Simulation summary

When the (11-20) surface of Ga2NAs (space group P3m1) (5.4 Å film) is calculated with PBEsol, the VBM depth below vacuum is 5.2 eV. We ran PBE on the (10-10) surface of ZrSiC2 (space group P63mc) (8.5 Å film) and found that its VBM depth below vacuum is 3.1 eV. When the (11-20) surface of In2GaSbAs2 (space group P3m1) (8.6 Å film) is calculated with PW91, the VBM depth below vacuum is 4.7 eV. When trirutile magnesium ditantalate (100) (4.7 Å thick film) is calculated with HSE06@PBE, the VBM depth below vacuum is 9.3 eV. When a two-dimensional structure of CdI2-type stannic selenide (1L nanosheet) is calculated with r2SCAN+rVV10, the VBM depth below vacuum is 6.3 eV. We ran LDA on the (0001) surface of β-Si3N4 (space group P63/m) (4.4 Å film) and found that its VBM depth below vacuum is 6.2 eV. When GaIn3N4 (11-20) (space group R3m) (6.9 Å thick film) is calculated with r²SCAN, the VBM depth below vacuum is 5.5 eV. When the (001) surface of theta-Al2O3 (space group C2/m) (10.9 Å film) is calculated with PBE, the VBM depth below vacuum is 6.8 eV. When O4SiSn (100) (space group P-42_1m) (4.5 Å thick film) is calculated with LDA, the VBM depth below vacuum is 8.1 eV. We ran HSE06+D3(BJ) on In3NP2 (11-20) (space group P3m1) (5.9 Å thick film) and found that its VBM depth below vacuum is 5.6 eV. When a (001) thin film of LuO3Sc (thickness ≈ 12 Å, indices referred to the ordered cell, S substituted for the outermost O) is calculated with PBE, the VBM depth below vacuum is 5.8 eV. When the (11-20) surface of Na2ClBr (space group R-3m) (15.9 Å film) is calculated with PBE+D4, the VBM depth below vacuum is 6.0 eV. When a two-dimensional structure of zirconium triselenide (ZrSe3) is calculated with PBE, the VBM depth below vacuum is 5.3 eV. When a sheet of InGaSe2 (space group Cm) (4 layers) is calculated with LDA (remark: doubtful), the VBM depth below vacuum is 5.3 eV. When CNNaO (11-20) (space group R3m) (5.2 Å thick film) is calculated with r²SCAN, the VBM depth below vacuum is 6.2 eV. When BrClK2 (11-20) (space group R-3m) (4.5 Å thick film) is calculated with PBE+D3(BJ), the VBM depth below vacuum is 5.9 eV. We ran HSE06 on a two-dimensional structure of Hg2O4Si (space group Fddd) (2-layer-thick film) and found that its VBM depth below vacuum is 7.8 eV. When a Cl atom occupying a S lattice site (Cl_S) (site 2 of 3) in a sheet of MoS3Se3W2 (on 1 of 9 sublattice sites) is calculated with PBEsol (remark: doubtful), the VBM depth below vacuum is 3.9 eV. When the (100) surface of HfZrO4 (space group Pmmn) (3.5 Å film) is calculated with PBE, the VBM depth below vacuum is 6.1 eV. We ran PBE0@PBE on NaCl-type rubidium bromide (110) (19.4 Å thick film) and found that its VBM depth below vacuum is 6.8 eV. When GeO4Sn (001) (space group P-42_1m) (6.1 Å thick film) is calculated with HSE06, the VBM depth below vacuum is 9.2 eV. When a two-dimensional structure of S3TeW2 (space group Pmn2_1) (2-layer-thick film) is calculated with r2SCAN+rVV10 (remark: doubtful), the VBM depth below vacuum is 4.1 eV. When a two-dimensional structure of BiSbSeTe2 (space group R3m) (3-layer-thick film) is calculated with HSE06 (remark: doubtful), the VBM depth below vacuum is 5.2 eV. When the (110) surface of ScAlN2 (space group P4/mmm) (8.5 Å film) is calculated with LDA, the VBM depth below vacuum is 3.9 eV. When GeSiSn (11-20) (space group P3m1) (d_slab = 6.2 Å, hydrogen termination) is calculated with PBE, the VBM depth below vacuum is 4.7 eV. We ran r²SCAN on a (0001) thin film of CaMg2Sb2 (ca. 8 Å thick) and found that its VBM depth below vacuum is 4.1 eV. When a two-dimensional structure of MoPtS3Se (space group Pm) (1L nanosheet) is calculated with optB88-vdW (remark: doubtful), the VBM depth below vacuum is 5.8 eV. When the (001) surface of GaCl2 (space group Pnna) (9.5 Å film) is calculated with WC, the VBM depth below vacuum is 6.8 eV. When scheelite-type hafnium germanate (001) (8.0 Å thick film) is calculated with HSE06@PBE, the VBM depth below vacuum is 8.8 eV. We ran BLYP on Al2BaP2 (11-20) (space group P6_3/mmc) (6.0 Å thick film) and found that its VBM depth below vacuum is 2.5 eV. When the (110) surface of CdO (space group F-43m) (14.2 Å film) is calculated with HSE06, the VBM depth below vacuum is 6.6 eV. When AlGaInP3 (11-20) (space group P3m1) (6.0 Å thick film) is calculated with PBE, the VBM depth below vacuum is 5.5 eV.